Simulation summary

Lu2MoO6 (space group C2/c) / r2SCAN meta-GGA / splitting of the top two valence bands: 0.20 eV
BaLaCuTe3 (space group Pnma) / r2SCAN+rVV10 / splitting of the top two valence bands: 0.00 eV
BaZnSnF6 (space group P3) / r2SCAN meta-GGA / splitting of the top two valence bands: 1.46 eV
BaSrCdAsP (space group Cmc21) / r2SCAN+rVV10 / splitting of the top two valence bands: 0.10 eV